The (001) surface of Mo2C (Pbcn) (7.8 Å film) was studied in DFT (PBEsol), where its average DOS within approximately ±0.2 eV of the Fermi level equals 0.766 states/eV per atom.
Within LDA (VWN), the (11-20) surface of TaN (P-6m2) (8.7 Å film) is found to have an average DOS within approximately ±0.2 eV of the Fermi level of 0.511 states/eV per atom.
A (110)-cut slab of Li (~11 Å thick, outermost Li replaced by Sc) was studied in DFT (PBE), where its average DOS within approximately ±0.2 eV of the Fermi level equals 1.203 states/eV per atom.
Within LDA (VWN), the (11-20) surface of Ag (R-3m) (5.7 Å film) is found to have an average DOS within approximately ±0.2 eV of the Fermi level of 0.370 states/eV per atom.
Within DFT (PBE), a (10-10)-cut slab of CrGeTe2 (≈11-Å-thick layer, indices in the ordered crystal's lattice basis) is found to have an average DOS within approximately ±0.2 eV of the Fermi level of 0.349 states/eV per atom, an electron spin polarization in an energy window around EF of 92.10 % and a maximum atom-resolved spin moment of 3.654 μ_B.
Within DFT (PBE), hcp Zn (P63/mmc) is found to have an average DOS within approximately ±0.2 eV of the Fermi level of 0.181 states/eV per atom and an average Fermi velocity of 14.62 10⁵ m/s.
Within DFT-LDA, bcc Sr is found to have an average DOS within approximately ±0.2 eV of the Fermi level of 1.366 states/eV per atom and an average Fermi velocity of 2.562 10⁵ m/s.
Pd(001) surface (No. 225) (11.7 Å thick layer) was studied in DFT (PBEsol), where its average DOS within approximately ±0.2 eV of the Fermi level equals 2.099 states/eV per atom.